DFT results

Crystal	Space group	Case	Theory	Distance from the Mn atom to its nearest neighbour, C (charge +1) [Å]	Displacement of the Mn atom from the lattice site (charge +1) [Å]	Distance from the Mn atom to its nearest neighbour, C (charge 0) [Å]	Displacement of the Mn atom from the lattice site (charge 0) [Å]	Distance from the Mn atom to its nearest neighbour, C (charge -1) [Å]	Displacement of the Mn atom from the lattice site (charge -1) [Å]
4H-SiC	P63mc	Mn on Si's site, on the 2a site with 4 C neighbours at a mean 1.88 Å	DFT-HSE06	1.91	0.02	1.96	0.05	2.00	0.04